Simulation summary

MACE-MPA-0 (machine-learned potential) run on cubic Mg2Ge, As-for-Ge substitution, substituted fraction x = 1/8 finished: ΔE_sub = -0.70 eV
PBE run on rhombohedral Al2CS (space group No. 160), P-for-C substitution, 1 in every 7, with -3.6% equibiaxial strain parallel to (0001) in the ordered crystal's frame finished: ΔE_sub = 0.17 eV
TPSS run on monoclinic SnGeSiN4 (space group No. 9), In-for-Sn substitution, substituted fraction x = 1/4 (remark: doubtful: it includes the strain energy of another functional's geometry) finished: ΔE_sub = 1.61 eV
r2SCAN run on trigonal Hf3SSe5 (space group No. 156), Ti-for-Hf substitution (site 1 of 3), substituted fraction x = 1/12 (remark: doubtful: it includes the strain energy of another functional's geometry) finished: ΔE_sub = 1.12 eV
optB88-vdW run on trigonal ordered WSe0.25Te1.75 (space group No. 156), Fe-for-W substitution (site 2 of 4), substituted fraction x = 1/12 (remark: doubtful: it includes the strain energy of another functional's geometry) finished: ΔE_sub = 1.49 eV
revTPSS run on rhombohedral ordered In0.8Ga0.2As (space group No. 160), P-for-As substitution (site 3 of 5), substituted fraction x = 1/20 (remark: doubtful: it includes the strain energy of another functional's geometry) finished: ΔE_sub = 0.16 eV
MS2 run on tetragonal KCdSb (space group No. 129), In-for-Cd substitution, substituted fraction x = 1/8 (remark: doubtful: it includes the strain energy of another functional's geometry) finished: ΔE_sub = 0.18 eV
r2SCAN run on rhombohedral Hg3Al2S6 (space group No. 146), Sn-for-Al substitution (site 1 of 2), substituted fraction x = 1/6 finished: ΔE_sub = 2.61 eV